Calculated properties

crystal; space group; system; theory; result
CoSi2Al6; P-62m, no. 189; with the lattice vectors of CoGa2Al6; PBEsol+DMFT; "long-time d-shell moment in the paramagnet (maximum over sites) 0.036 μB; largest instantaneous d-shell moment m_inst 1.312 μB; quasiparticle mass renormalization 1.058"
IrRh2Al3; Cmmm, no. 65; -; PBEsol+DMFT; "long-time d-shell moment in the paramagnet (maximum over sites) 0.055 μB; largest instantaneous d-shell moment m_inst 1.118 μB; quasiparticle mass renormalization 1.062"
V3Nb; P4/mmm, no. 123; with the lattice vectors of V3W; PBEsol+DMFT; "long-time d-shell moment in the paramagnet (maximum over sites) 0.362 μB; largest instantaneous d-shell moment m_inst 1.927 μB; quasiparticle mass renormalization 1.315"
Fe2Pt3; I4/mmm, no. 139; -; PBEsol+DMFT; "long-time d-shell moment in the paramagnet (maximum over sites) 2.682 μB; largest instantaneous d-shell moment m_inst 2.883 μB"
Mg3Sc4Ru; P4/mmm, no. 123; -; PBEsol+DMFT; "long-time d-shell moment in the paramagnet (maximum over sites) 0.027 μB; largest instantaneous d-shell moment m_inst 1.438 μB; quasiparticle mass renormalization 1.004"
Pb2FeWO6; Fm-3m, no. 225; with the lattice vectors of Ba2FeWO6; PBEsol+DMFT; "long-time d-shell moment in the paramagnet (maximum over sites) 3.829 μB; largest instantaneous d-shell moment m_inst 3.860 μB"
L21 Co2FeAl; -; +0.75% axial strain in the [111] direction; PBEsol+DMFT; "long-time d-shell moment in the paramagnet (maximum over sites) 2.569 μB; largest instantaneous d-shell moment m_inst 2.780 μB"
LaCoC2; Amm2; -; PBEsol+DMFT; "long-time d-shell moment in the paramagnet (maximum over sites) 0.158 μB; largest instantaneous d-shell moment m_inst 1.448 μB; quasiparticle mass renormalization 1.288"